Within optB88-vdW, SnGe3S2Se2 [Pm] is found to have an E_f of -0.43 eV/atom.
Within SevenNet-l3i5 (machine-learned potential), YGaAl2N4 [P2/m] is found to have an E_f of -0.92 eV/atom.
Within optB88-vdW, Sn2SbAsTe5 [P3m1] is found to have an E_f of -0.18 eV/atom.
Within PET-OMat-S (machine-learned potential), Sc2TiNbAg4 [Pmm2] is found to have an E_f of 0.02 eV/atom.
BaPbHf2O6 [P4/mmm] was studied in DFT-PBEsol (remark: doubtful: it includes the strain energy of another functional's geometry), where its E_f equals -2.96 eV/atom.
Ti3GeO8 [Cm] was studied in MACE-MPA-0+D3(BJ) (machine-learned potential), where its E_f equals -2.86 eV/atom.
ZrSnS4 [P-3m1] was studied in PBE+D3(BJ), where its E_f equals -1.11 eV/atom.
Cd3Zn3C2Te2 [Cmm2] was studied in DFT (LDA) (remark: doubtful: it includes the strain energy of another functional's geometry), where its E_f equals 0.54 eV/atom.
PbTiO2Te [P4/mmm] was studied in DFT (LDA), where its E_f equals -1.47 eV/atom.
TaInS2 [P-6m2] was studied in DFT-r2SCAN (remark: doubtful: it includes the strain energy of another functional's geometry), where its E_f equals -1.03 eV/atom.
Within DFT-PBE, In3P2As [I-4m2] is found to have an E_f of -0.25 eV/atom.
Within DFT (LDA), CdI2-type platinum diselenide is found to have an E_f of -0.43 eV/atom.
KGdSiS4 [P21/m] was studied in PBE+U, where its E_f equals -1.70 eV/atom.
Ca4CCl4 [I4/mmm] was studied in DFT-PBE (remark: doubtful: it includes the strain energy of another functional's geometry), where its E_f equals -1.53 eV/atom.
Within DFT-PBE, Ruddlesden-Popper Ba2ZrO4 is found to have an E_f of -3.09 eV/atom.
Within SevenNet-l3i5 (machine-learned potential), Bi4O4TeSe [Cmmm] is found to have an E_f of -0.94 eV/atom.
Within rev-vdW-DF2, Zr2S3Te [Pmn21] is found to have an E_f of -1.34 eV/atom.
Ag5HgVO6 [P-31c] was studied in PBE+U, where its E_f equals -0.84 eV/atom.
Within PET-MAD-S 1.6 (machine-learned potential), ZrNbTi2Si4 [Pmm2] is found to have an E_f of -0.49 eV/atom.
RuMoGe2Si2 [Amm2] was studied in DFT-r2SCAN (remark: doubtful: it includes the strain energy of another functional's geometry), where its E_f equals -0.11 eV/atom.
RuCoAl2 [I4/mmm] was studied in DFT-PBEsol, where its E_f equals -0.62 eV/atom.
Within DFT-PBEsol, MgHg4S5 [I-4] is found to have an E_f of -0.42 eV/atom.
Cs2DyCuCl6 [Fm-3m] was studied in SevenNet-l3i5 (machine-learned potential), where its E_f equals -1.85 eV/atom.
Co2PtAl4 [Cm] was studied in WC (remark: doubtful: it includes the strain energy of another functional's geometry), where its E_f equals -0.53 eV/atom.